First-principles data

- amorphous HfO2 with 6.7×10¹⁴ OH/cm², full inhibitor layer of benzotriazole (bound by benzotriazole + OH* → C6H4N3* + H2O), 1.19 nm² surface unit cell, packing density 4.2 molecules/nm²: rev-vdW-DF2//r2SCAN+rVV10 (remark: r2SCAN+rVV10 missed its lab check on layers' densities and losses; one patch of a glass that a learned potential made) total reaction energy of the layer divided by its number of molecules -0.32 eV, re-adsorption reaction energy of the least strongly bound molecule -0.02 eV
- an O vacancy with added F near the interface of amorphous SiO2 on amorphous InGaZnO4, 6.3 Å into the amorphous InGaZnO4 from interface 2: HISS (remark: one site in one model; shallow levels aren't counted) equilibrium charge state over the entire bandgap of amorphous InGaZnO4 1 e
- CH3C(CH)CH3 on Si-terminated TaSi2(10-12): rev-vdW-DF2 net atoms-in-molecules (AIM) charge of the adsorbate -0.74 e, work function change upon adsorption at one adsorbate per 1.53 nm² -0.64 eV, upper end of the adsorbate's harmonic vibrational spectrum 3030 cm-1
- Si at the coincidence interface of Cu(111) with bcc Ta(110), 1 solute per 0.78 nm², 14:10 surface unit cell match, twist angle 10.2°, Ta strain 3.1% and -2.7%: RPBE (remark: the same calculation in r2SCAN missed its lab check; an idealized interface, with no sites tried inside the Ta; the conductor would break within itself first) effect of solute on work of separation, per solute atom, Rice-Wang (positive = cohesion-enhancing, negative = embrittling), Ta-side fracture surface carrying the solute -0.12 eV
- the aqueous cleavage of the Ge-N bond of Ge(OH)3-NHGeH3 (a cluster model of germanium oxynitride) by HF, 3 further explicit waters, etchant at 1 mol/L, associative path: ωB97M-V/C-PCM//B3LYP-D4 (remark: this method missed its lab check) ΔG‡(25 °C, largest rise from reactants or any earlier minimum) 43.4 kJ/mol, log₁₀(k_TST/s⁻¹) per bond (25 °C, [etchant] = 1 M) 5.2
- bare W(110), ordered monolayer of the phosphonic acid C10H6F17O3P (R-PO(OH)2 → RPO3H* + ½ H2, R = 1H,1H,2H,2H-perfluorodecyl), 3.54 molecules per nm², 1 per cell: r2SCAN+rVV10 on rev-vdW-DF2 geometries (remark: this kind of calculation missed its lab check; such changes were mostly too negative) work function shift relative to the uncoated surface -0.25 eV
- otherwise clean Si(001)-2×1 with in-plane strain ε∥ = −3.0%, reaction SiH2Cl* → SiHCl* + H* (decomposition of an adsorbed fragment; the group's H moves to a surface Si atom that is two bonds from its site, and its Si atom bonds to a surface Si atom that is two bonds from its site) at the two atoms of one dimer (Si-SiH2Cl and Si-Cl), A = 2.22 nm² per surface cell: r2SCAN+rVV10 (remark: not checked against measurements; a state with two lone dangling bonds may have a lower, spin-polarized form) reaction energy (negative = exothermic) -0.77 eV
- CHCHCHCHC(a) → CHCHCHC(a) + CH(a) on the ruthenium (0001) surface: harmonic transition-state theory on optB88-vdW//rev-vdW-DF2 (remark: the same calculation in rev-vdW-DF2 missed its lab check on barriers) log10 of the forward rate constant in s⁻¹ at 200 °C 1.6, log10 of the forward rate constant in s⁻¹ at 300 °C 3.6, log10 of the forward rate constant in s⁻¹ at 400 °C 5.1, log10 k_b (s⁻¹ per site, unit coverages) at 300 °C 1.7
- second transition state in the aqueous cleavage of the Si-O bond of SiF2-O in the ring SiF2O(SiH2O)4 (a cluster model of SiO2) by F⁻, 3 further explicit waters, etchant at 1 mol/L, associative path; at this point: Si-O forms: ωB97M-V/SMD//B3LYP-D4 WBI of the Si–O bond to the leaving group 0.65, central Si atomic charge (IAO) 1.97 e, IAO charge q(O) of the leaving atom -1.02 e, Si-O Wiberg bond order (forming bond) 0.07
- gas-phase reaction [BH2Br]2 → 2 BH2Br: ωB97M(2)//PBE0-D3(BJ) (remark: not checked against measurements) enthalpy of dissociation at 298 K 92.6 kJ/mol
- amorphous mixed oxide of indium, gallium and zinc in the atomic proportions 2:1:1, O atom (neighbours Zn at 1.89 Å (which has 5 O), Zn at 2.06 Å (5 O), In at 2.14 Å (5 O), In at 2.47 Å (5 O); 2.85 Å from the defect) at interstitial H (charge -1; as H on metal; nearest metals In at 1.8 Å, In at 1.9 Å, Ga at 2.8 Å, In at 3.4 Å and Ga at 3.5 Å): HSE06 ΔSCF on r2SCAN geometries (remark: not checked against measurements; a learned potential made the glass; usually not the lowest form at this charge; without the cell's charged background, about 0.2 eV higher per unit of positive charge) O 1s binding energy relative to the average for oxygen in the defect-free film -0.93 eV
- amorphous SiO2 with 4.1 OH per nm², bis(ethylcyclopentadienyl)ruthenium adsorbed on a full inhibitor layer of butanoic acid (bound by nPrCOOH + OH* → C4H7O2* + H2O; 3.4 per nm²), less one molecule per cell,, 1.45 nm² cell, gas at 10 Pa: transition-state theory on ωB97M-V//r2SCAN+rVV10 (remark: not checked against measurements; one patch of a glass that a learned potential made; the slab has a lower form; with estimated vibrations) common logarithm of the fraction of sites occupied by the intact molecule at equilibrium at 250 °C, disregarding reactions -6.4
- neutral As atom interacting with a neutral I atom in vacuum, pair energy minus the sum of the isolated-atom energies, lowest state found: scalar-relativistic Hartree-Fock (remark: not checked against measurements) pair potential V(r) at r = 0.7 Å 864.5 eV, pair potential V(r) at r = 0.8 Å 528.4 eV, pair potential V(r) at r = 0.9 Å 326.3 eV, pair potential V(r) at r = 1 Å 208.0 eV, pair potential V(r) at r = 1.1 Å 137.2 eV, pair potential V(r) at r = 1.2 Å 92.75 eV
- InGaZnO4 with an amorphous structure, Zn atom (bonded to 4 O at 1.93 to 2.01 Å), quenched structure 2, no defects: LAK on r2SCAN geometries (remark: such values missed their lab check; a learned potential made the glass) QCC C_Q for Zn-67 22.3 MHz
- Al3N4Y [Cm], carbon-on-yttrium substitution (C_Y), alloy with an ordered atomic arrangement: r2SCAN Q_Bader(C), q = +1 1.30 e, Q_Bader(C), q = -1 0.58 e
- a Si vacancy near the interface of pseudomorphic Si0.5Ge0.5 on Si(001), 2.0 Å into the Si from interface 1, at a site bonded to 4 Si: HISS (remark: one site in one model; a nearby site is lower; a lower state of another sort isn't counted; the same calculation in HSE06 missed its lab check) defect effective U parameter centered on charge state +1 0.32 eV, defect effective U parameter centered on charge state 0 0.41 eV, defect effective U parameter centered on charge state -1 0.15 eV
- HfO2/nitrided SiO2 bilayer on a (001)-oriented silicon substrate, O atom (bonded to 1 Si at 1.61 Å and 2 Hf at 2.17 to 2.21 Å; 0.5 Å into the amorphous HfO2 from the SiO2/HfO2 interface nearest the channel's lower face) in a stack: PBEsol ΔSCF on HSE06 geometries (remark: atoms' shifts narrowly missed their lab check; one small model of the interface; a final state kept from drawing electrons into an empty level; includes this model's interface dipole) O 1s core-level shift (CLS) from the average BE inside the amorphous SiO2 covering the channel's upper face -0.15 eV, initial-state (IS) core-level shift ΔE_IS of O 1s, with the mean binding energy inside the amorphous SiO2 on the channel's top face taken as zero 0.25 eV, final-state contribution to the O 1s core-level shift relative to the mean line inside the amorphous SiO2 on the upper face of the channel -0.40 eV
- the reaction Pt(CH3)2(cod)* + H* → Pt(CH3)(cod)* + CH4* on Si-terminated PtSi(011) (axes b < a < c), cod: 1,5-cyclooctadiene: r2SCAN+rVV10//rev-vdW-DF2 (remark: this method puts whole depositions too far uphill) reaction energy for separately adsorbed reactants and products -0.23 eV
- adlayer of CH3C on the Si-terminated (111) surface of NiSi2, in-plane cell area 1.15 nm²: RPBE//rev-vdW-DF2 (remark: not checked against measurements; lies above a mixture of thinner and denser layers in rev-vdW-DF2) average formation energy per adsorbate with respect to CH4 and H2 gases, 1.7 adsorbates/nm² 3.08 eV, average formation energy per adsorbate with respect to CH4 and H2 gases, 2.6 adsorbates/nm² 3.05 eV
- gas-phase dissociative electron attachment e⁻ + V(iPr)Cl3 → VCl3 + iPr⁻: PBE0-D3(BJ)//ωB97X-D3(BJ) (remark: not checked against measurements) E_th (thermochemical, 0 K) 1.98 eV
- Rh_4 adsorbed on NH-for-N substituted TiN(111) (the next N layer fully replaced by NH), before reaction with the surface: r2SCAN+rVV10 (remark: this method missed its lab check; rests on an intact structure that is metastable against reacting with the surface; an idealized termination; the flat form isn't level) energy of the heaped or upright form less the flat-lying form -1.69 eV
- gas-phase ion-pair formation e⁻ + HNEtMe → NEtMe⁺ (rearranged) + H⁻ + e⁻, parent molecule: ethylmethylamine: PBE0-D3(BJ)//ωB97X-D3(BJ) (remark: not checked against measurements) E_th (thermochemical, 0 K) 8.46 eV
- hydroxylated bixbyite Y2O3(111), with 3.1 bridging OH per nm², surface Y atom (bonded to 6 O, and to Cl of the adsorbate; 1.2 Å below the adsorbate-free surface's top heavy atom) beside the adsorbed product of the step O-H* + HfCl4 → O-HfCl3* + HCl, coverage 0.52 per nm²: r2SCAN+rVV10 (remark: the product may have lower forms) min. Y-O bond distance 2.24 Å, longest Y–O bond length 2.47 Å, distance from surface Y to the bonded Cl atom of the adsorbate 3.09 Å
- 4H-CSi [P6_3mc], beryllium-on-carbon substitution (Be_C), energetically preferred configuration in each charge state: HSE06 (remark: the same atoms are lower as another defect; not checked against measurements) change in defect formation energy at -1.5% volumetric strain under hydrostatic deformation, charge state -2, Fermi level at the VBM 235 meV, change in defect formation energy at +1.5% volumetric strain under hydrostatic deformation, charge state -2, Fermi level at the VBM -235 meV, formation energy at -2% (001) biaxial strain relative to the unstrained crystal, charge state -2, Fermi level at the valence band maximum 395 meV, formation energy at +2% (001) biaxial strain relative to the unstrained crystal, charge state -2, Fermi level at the valence band maximum -767 meV, strain-induced shift in formation energy for the lowest-energy defect orientation, uniaxial stress along [100], -1% strain, q = -2, E_F = E_VBM -25 meV, strain-induced shift in formation energy for the lowest-energy defect orientation, uniaxial stress along [100], +1% strain, q = -2, E_F = E_VBM -188 meV